First-principles data

Task: estimate the HSE06 on r²SCAN geometries result for a Ga atom (bonded to 4 O at 1.83 to 1.92 Å) (the higher in coupling of 2 such) in amorphous Ga-Zn-O with Ga:Zn = 1:1 (non-defective cell, melt-quench realization 5) (remark: such values missed their lab check; a learned potential made the glass).
Answer: quadrupole coupling C_Q of ⁷¹Ga 25.0 MHz

Task: estimate the r²SCAN ΔSCF on r²SCAN+rVV10 geometries result for an F atom (in C4F5; bonded to C, and to Hf of the surface) of reacted hexafluorobutadiene (split into C4F5 (on Hf and O) and F (on Hf)) on monoclinic HfO2 with a fluorinated (001) face carrying bridging fluorine at an areal density of 7.6 nm⁻² (at a coverage of 0.95/nm²) (remark: its lab check passed, but had no case like this; one of several forms of this termination; the surface is metastable, as it has a lower form; other products may be lower).
Answer: core-level F 1s binding energy (from the vacuum level of the adsorbate-free surface, calibrated to one measured line) 693.48 eV

Task: estimate the r²SCAN molecular dynamics result for the recoil ejection of AlCl2 from the surface of OH-terminated a-Al2O3, reconstructed, with 5.4 Cl/nm² substituted for OH (AlCl2 launched as a whole along the outward normal, its Al having 2 bonds to surface O and lying 1.77 Å below the outermost atom, 1.11 nm² surface cell, T = 0 K) (remark: not checked against measurements; may be off, as the trajectory didn't conserve energy well; a learned potential made the glass; the threshold for a recoil of one of its atoms alone could be quite different).
Answer: threshold recoil energy 23.1 eV and ratio of the threshold recoil energy to the frozen-atom removal energy 2.87

Task: estimate the r²SCAN+rVV10 result for oxygen vacancy near the a-ZrO2/a-Al2O3 interface (5.4 Å into the amorphous ZrO2 from interface 1, total charge 0, reaction: the O vacancy + H2 → 2 H on its cations) (remark: one path at one site in one model; the H2 is bound to the site; a doubtful saddle; no saddle lies above both ends; more than one step, with one saddle converged; not checked against measurements).
Answer: reverse barrier 1.60 eV

Q: What does DFT-r2SCAN give for Sc on Li's site in ferroelectric LiTaO3 [R3c]?
A: The distance from the Sc atom to its nearest neighbour, O (charge +2) is 2.05 Å and the displacement of the Sc atom from the lattice site (charge +2) is 0.01 Å.

Task: estimate the DFT-r2SCAN result for a nearest-neighbor v_Si–H_i pair in quartz (silicon(IV) oxide) [#154] (total spin moment of 1 μB in the -2 charge state and 0 μB in the -3 charge state, with a metastable structure in the -3 charge state) (remark: one charge is never the lowest (negative U); an unsure charge correction; such values missed their lab check).
Answer: relaxation energy (charge -2, from the geometry of charge -3) 0.98 eV and relaxation energy (charge -3, from the geometry of charge -2) 2.54 eV

Q: What does LAK on r²SCAN geometries give for 4H-SiC (P63mc) doped with vanadium to 3.0×10²¹ cm⁻³ (6.25% of the silicon sites) (periodic array of neutral dopants, site beside 4 C (quasi-cubic), at the undoped r2SCAN lattice, no spin-orbit coupling) (remark: not checked against measurements)?
A: The mean energy of the minority-spin V d level in the conduction band (above the valence band edge) is 3.72 eV, the bottom of the minority-spin V d level in the conduction band (above the valence band edge) is 2.94 eV, the top of the minority-spin V d level in the conduction band (above the valence band edge) is 5.95 eV, the filling of the minority-spin V d level in the conduction band is 0.0 % and the share on V of the minority-spin V d level in the conduction band is 67 %.

Q: What does DFT-r2SCAN give for an added B atom (bonded to 2 O at 1.39 to 1.40 Å and 3 Mo at 2.27 to 2.67 Å; 1.7 Å into the amorphous SiO2 from the electrode's outer plane) at interstitial B (1.7 Å into the amorphous SiO2 from the electrode's outer plane) in a stack of amorphous SiO2 between Mo(110) electrodes with 1.8 more O per nm² (remark: one small model of the interface; the stack has a lower, rebuilt form; includes a wider rearrangement of the stack)?
A: The Bader charge of B (ground state) is 1.21 e and the gain of electrons on the atom with a core hole (in the bands within about 1 eV of the Fermi level) is 0.25.

Q: What does rev-vdW-DF2 give for Al(CH3)2Cl* dissociation into Al(CH3)2* and Cl* on Al-terminated Al3Ta(110) with 5.7 preadsorbed I atoms per nm² (periodic surface cell of 1.4 square nanometres) (remark: this method missed its lab check on clean surfaces' barriers; the layer rearranges into a higher form than its reference, and a lower one may exist; any barrier to entering the layer is left out)?
A: The energy of the transition state relative to the gas-phase reactant is -0.38 eV.

Task: estimate the r²SCAN ΔSCF on r²SCAN+rVV10 geometries result for a C atom (in C6H14N; bonded to H, N and 2 C; C-N 1.47 Å, C-C 1.53 to 1.54 Å) of the adsorbed product of the step SiH3* → SiH2* + H* (earlier: SiH3(NiPr2) dissociates at its bond to NiPr2) on bare anatase TiO2(101) (coverage 0.86 per nm²) (remark: its lab check passed, but had no case like this; the product may have lower forms).
Answer: core-level C 1s binding energy (from the vacuum level of the adsorbate-free surface, calibrated to one measured line) 290.77 eV

Task: estimate the RPBE result for the Mn_Si substitutional defect at the coincidence-site-lattice interface of Si-terminated CoSi2(111) and Ru(0001) (1 solute per 0.86 nm², 7:13 surface unit cell match, twist angle 5.2°, Ru strain 2% and 2%) (remark: the same calculation in r2SCAN missed its lab check; an idealized interface, with no sites tried inside the Ru; the conductor would break within itself first).
Answer: Rice-Wang change in the work of separation per solute atom (negative if embrittling) (solute on the CoSi2 fracture surface) -0.63 eV

Q: What does ωB97M-V/C-PCM//B3LYP-D4 give for aqueous Ge-O scission with HF2⁻ as the etching species (GeH(SiH3)2-OH cluster for SiGe) (3 additional explicit water molecules, 1 M etchant, associative pathway, not the lowest path found) (remark: this method missed its lab check; rough, as a constrained structure stands in for a saddle)?
A: The Gibbs energy barrier at 25 °C (largest rise from the reactants or any minimum reached first) is 52.2 kJ/mol.

Task: estimate the PBEsol on r²SCAN geometries result for La in solid solution in Ti5Si3 (pentatitanium trisilicide) [#193] (rich limits from the elemental reference phases or the onset of spontaneous vacancy formation, neglecting secondary compound phases) (remark: the same calculation in r2SCAN missed its lab check; this route is in doubt).
Answer: equilibrium activation energy of diffusion by Ti vacancies, from its most stable site (Ti-rich) 5.44 eV and equilibrium activation energy of diffusion by Ti vacancies, from its most stable site (Si-rich) 4.10 eV

Task: estimate the r²SCAN with HSE06 band edges result for Sr_In in ordered In0.5Al0.5P [#115] (remark: a further charge may be stable; this method missed its lab check).
Answer: highest stable charge 0.00 e and lowest stable charge -1 e

Q: What does RPBE//r²SCAN+rVV10 give for the etch step Cl2(g) → Cl (held as an anion, near the surface but with no covalent bond to it) + Cl (on the site's neighbour Si and the site's own Si), with the surface's Si-Si (the named bond) parted (the first reaction of Cl2 near the Si-Si back bond of (*Ge)(*Si)SiCl2; once the site has reacted with 1 Cl2; Ge in place of one of the site's Si neighbours) on Si(100)-(2×1), with one Cl on each dimer atom (1.18 nm² cell) (remark: r2SCAN+rVV10 missed its lab check on barriers; another bond may react more easily; includes the strain of a crowded layer)?
A: The activation barrier (from the adsorbed state) is 1.37 eV, the transition-state energy (relative to the separated reactants) is 1.51 eV, the reverse barrier is 0.16 eV and the overall barrier (largest rise from any state to a later one) is 1.51 eV.

Task: estimate the DFT-r2SCAN result for N on O's site near the interface of monoclinic HfO2(001) on amorphous SiO2 (monoclinic HfO2, 0.5 Å from interface 2, Hf CN = 2, Si CN = 1) (remark: one site in one model; the same calculation in HSE06 missed its lab check).
Answer: transition level above valence band of monoclinic HfO2 (0/-1) 1.45 eV

Task: estimate the r²SCAN with a full core hole result for an O atom (neighbours Zn at 2.06 Å (which has 6 O), In at 2.10 Å (5 O), Zn at 2.11 Å (5 O), In at 2.37 Å (6 O)) in amorphous phase of In-Ga-Zn-O with 2:1:3 cation stoichiometry (quenched sample no. 2, free of defects, convolved with a 1 eV broadening function, energies calibrated on the observed peak of ZnO) (remark: such values missed their lab check; a learned potential made the glass).
Answer: onset of the O K-edge absorption (where the cross-section reaches 0.25 Mb) 531.11 eV, centroid of the O K-edge absorption (over 528 to 548 eV) 538.15 eV, peak energy of the O K-edge absorption (1st of 2 peaks) 534.1 eV and peak energy of the O K-edge absorption (2nd of 2 peaks) 540.1 eV

Q: What does DFT-r2SCAN give for an O atom (bonded to 3 In and 1 Zn at 1.93 to 2.30 Å) in amorphous In-Zn oxide (In:Zn = 2:1) (defect-free, quenched sample 8) (remark: such values missed their lab check; a learned potential made the glass)?
A: The quadrupole coupling C_Q of ¹⁷O is -1.62 MHz and the field-gradient asymmetry η is 0.27.

Task: estimate the RPBE on r²SCAN+rVV10 geometries result for a shorted capacitor of wurtzite ZnO (0001) between Hf-ended HfN(111) electrodes (8 cation planes thick, rock-salt HfN strained to fit the film, single domain) (remark: the same calculation in r2SCAN+rVV10 missed its lab check; an interface reacted; sensitive to the k-mesh; a band edge is near the Fermi level in r2SCAN+rVV10, so carriers may spill into the film; includes any change in the interface's bonding).
Answer: change in the electron barrier on polarization switching (pointing away from the electrode minus toward it) 0.18 eV

Q: What does r²SCAN+rVV10 give for a surface Pt atom (bonded to 9 Pt, and to C of the adsorbate; 1.0 Å below the adsorbate-free surface's top heavy atom; one of 2 alike) beside the adsorbed product of the step RuCp2 → Ru(C5H5)* + C5H5* on Pt(111) with one fcc-bound O atom per four top-layer Pt atoms (2×2 periodicity) (at a coverage of 0.94/nm²) (remark: the program warned about the relaxation's electronic state; the product may have lower forms)?
A: The shortest bond length Pt-Pt is 2.71 Å, the longest bond length Pt-Pt is 2.93 Å and the bond length Pt-C (to the adsorbate) is 2.14 Å.

Task: estimate the RPBE + harmonic transition-state theory on rescaled r²SCAN geometries and vibrations result for helium interstitial migration in NbAl3 (niobium trialuminide) [#139] (fast-diffusion direction, parallel to the (001) plane) (remark: not checked against measurements; one hop wasn't confirmed by a DFT saddle, so a barrier may be higher; most of the impurity would be trapped at vacancies, so a measured diffusivity would be lower).
Answer: log10 of the diffusivity in m²/s (100 °C) -17.6, log10 of the diffusivity in m²/s (400 °C) -12.3, log10 of the diffusivity in m²/s (800 °C) -9.8, activation energy of diffusion (Arrhenius slope at 400 °C) 0.88 eV and log10 of the diffusion prefactor D0 in m²/s (400 °C) -5.7

Q: What does RPBE//rev-vdW-DF2 give for Ni(CO)4* on Al/Ni-terminated NiAl(110) precovered with 2.1 C2H5/nm² (periodic surface cell of 0.94 square nanometres) (remark: the same calculation in rev-vdW-DF2 missed its lab check on clean surfaces; an adsorbed state may be short-lived)?
A: The change in adsorption energy from the clean surface (positive if weaker) is 0.49 eV.

Q: What does harmonic transition-state theory on RPBE//rev-vdW-DF2 give for the reaction Al(EtCp)Cl* → Al(EtCp)* + Cl* on Al/Ru-terminated RuAl(110)?
A: The log10 of the backward rate constant in s⁻¹ (300 °C, per site at unit coverages) is 4.8.

Q: What does r²SCAN+rVV10 give for Y,P co-doped antipolar orthorhombic Pbca HfO2 with 6.25% Y and 6.25% P on the cation sites (fully relaxed Hf28Y2P2O64 supercell, one special quasi-random structure)?
A: The mean Bader charge of Y is 2.26 e, the mean Bader charge of Hf is 2.73 e, the mean Bader charge of P is 3.85 e and the mean Bader charge of O is -1.38 e.